DFT results

## tetragonal TlAlTe2 (I4/mcm, no. 140)
PET-OMAD-S (machine-learned potential) results
remark: without LO-TO splitting
maximum zone-center phonon frequency (no LO-TO splitting): 327 cm-1

## orthorhombic Ba2Ni3AgO6 (Fmmm, no. 69)
PBE+U results
formation enthalpy: -1.52 eV atom⁻¹

## monoclinic AgCu4NiSn2 (Pm, no. 6), (010)-plane biaxial strain: +0.8%
r2SCAN results
a: 4.870 angstrom
unit-cell parameter b: 4.319 angstrom
c: 5.585 angstrom
density: 9.307 g cm⁻³
mean nearest-neighbour distance: 2.630 angstrom
shortest Sn–X distance (X in the first shell): 2.646 angstrom

## wurtzite SiGe (P63mc), -0.8% biaxial strain in the (0001) plane
PBEsol results
cell volume per atom: 20.9 Å^3/atom

## orthorhombic FeCoMnNi (Pmmm, no. 47)
PBEsol results
total magnetic moment per atom: 1.04 μB/atom
measured: FeCoMnNi (fcc, Fm-3m): saturation moment per atom = 0.19 μB (as-cast, not at 0 K)

## tetragonal Ba2ZrTiO6 (P4mm, no. 99)
PBEsol results
a: 5.730 angstrom
c: 4.168 angstrom
density: 6.185 g cm⁻³
mean nearest-neighbour distance: 2.130 angstrom

## trigonal SnZrS4 (P3m1, no. 156)
optB88-vdW results
remark: doubtful: it includes the strain energy of another functional's geometry
formation enthalpy: -1.10 eV atom⁻¹

## cubic CuPtSb (F-43m, no. 216)
LDA results
elastic modulus C44: 10.40 GPa
Hill-averaged Poisson ratio: 0.486
longitudinal wave speed cL in a polycrystal: 3.644 km/s
transverse elastic wave velocity in the polycrystal: 0.593 km/s
ΘD (elastic): 76.84 K

## monoclinic Zr4Cr3N7 (C2/m, no. 12), -1% axial strain in the [100] direction
PBEsol results
cell volume per atom: 10.5 Å^3/atom

## trigonal HgZn3S4 (P3m1, no. 156), [1-100]–[11-20] shear strain: +2.25%
r2SCAN results
me*: 0.17 m_e

## tetragonal NbO2 (I4_1/amd, no. 141)
vdW-DF2 results
electronic density of states near the Fermi level (within about 0.2 eV): 0.290 states/eV per atom
energy relative to the C2/m phase: 28.70 meV/atom

## hcp Ni (P63/mmc)
r2SCAN results
remark: without LO-TO splitting
maximum zone-center phonon frequency (no LO-TO splitting): 292 cm-1

## tetragonal RbNaPb2Cl6 (P4/mmm, no. 123), external pressure of 6 GPa
MACE-MPA-0 (machine-learned potential) results
cell volume per atom: 30.1 Å^3/atom

## Zn2ZrTiO6 (C2/m), -2% biaxial strain in the (001) plane
PBE results
a: 12.44 angstrom
unit-cell parameter b: 3.104 angstrom
c: 6.775 angstrom
density: 4.859 g cm⁻³
mean nearest-neighbour distance: 1.954 angstrom
shortest O–X distance (X in the first shell): 1.899 angstrom

## orthorhombic CrTeO6 (Pmn2_1, no. 31), same cell size and shape as MoTeO6
PBE results
remark: doubtful
calculated Eg: 0.00 eV

## Sn (Fm-3m)
PET-OMat-S (machine-learned potential) results
bulk modulus K: 47 GPa
measured: Sn (I41/amd): bulk modulus = 58.2 GPa (cast)

## monoclinic Sn2Ge2C (Cm, no. 8)
PET-OMAD-S (machine-learned potential) results
formation enthalpy: 0.47 eV atom⁻¹

## tetragonal WSi2 (I4/mmm, no. 139)
PBE results
a: 3.231 angstrom
c: 7.878 angstrom
density: 9.692 g cm⁻³
mean nearest-neighbour distance: 2.616 angstrom
measured: a = 3.212, c = 7.88 Å (tetragonal), density = 9.8 g/cm³

## hexagonal InMnO3 (P6_3/mmc, no. 194)
PBEsol results
remark: doubtful: it includes the strain energy of another functional's geometry
formation enthalpy: -1.61 eV atom⁻¹

## orthorhombic Li4Cl3Br (Cmmm, no. 65), -3% axial strain in the [100] direction
GW (G₀W₀@PBE) results
calculated Eg: 8.05 eV

## Ti2Al3C4 (P63/mmc)
MACE-MPA-0 (machine-learned potential) results
remark: without LO-TO splitting
maximum zone-center phonon frequency (no LO-TO splitting): 835 cm-1

## orthorhombic TaNbAsP (Imm2, no. 44), (001) in-plane biaxial strain of +2%, no out-of-plane cell relaxation
PET-MAD-S 1.6 (machine-learned potential) results
elastic strain energy: 16.42 meV/atom
average in-plane stress (tensile positive): 7.630 GPa

## Gd3CSb (Pm-3m)
LDA (VWN) results
calculated Eg: 0.00 eV

## orthorhombic LiPt4Au2Cd (Pmmm, no. 47)
PBE results
bulk modulus K: 154 GPa

## trigonal InGaN2 (P3m1, no. 156)
PBE+D4 results
isotropic shear modulus μ (Hill approximation): 69.08 GPa
polycrystalline Young's modulus (Hill): 179.2 GPa
elastic modulus C11: 240.2 GPa
elastic modulus C12: 101.3 GPa
elastic modulus C13: 87.61 GPa

## orthorhombic Al4P3As (Amm2, no. 38)
GFN1-xTB (tight binding) results
remark: without LO-TO splitting
maximum zone-center phonon frequency (no LO-TO splitting): 385 cm-1

## orthorhombic BPO4 (I222, no. 23), +3% axial strain in the [100] direction
LDA results
hole effective mass (harmonic mean over directions): 3.175 m_e

## monoclinic Rb2FeAs2O7 (Cc, no. 9)
PBE+U results
formation enthalpy: -1.90 eV atom⁻¹

## monoclinic Zr2Ti2Hf3Si5 (C2, no. 5), external pressure of 6 GPa
PET-MAD-S 1.6 (machine-learned potential) results
cell volume per atom: 16.8 Å^3/atom

## monoclinic Rb6TlAlO6 (Cm, no. 8)
PBE results
density: 4.482 g cm⁻³
mean nearest-neighbour distance: 2.309 angstrom
a: 7.465 angstrom
unit-cell parameter b: 11.90 angstrom
c: 7.145 angstrom
β (conventional cell): 101.3 degrees

## orthorhombic AlB2N3 (Cmc2_1, no. 36), external pressure of 12 GPa
PBE results
remark: doubtful
hole effective mass (harmonic mean over directions): 1.177 m_e

## tetragonal Na3Ag3O2I2 (P-4m2, no. 115), (001) in-plane biaxial strain of +2%, no out-of-plane cell relaxation
PBEsol results
elastic strain energy: 3.882 meV/atom
average in-plane stress (tensile positive): 1.650 GPa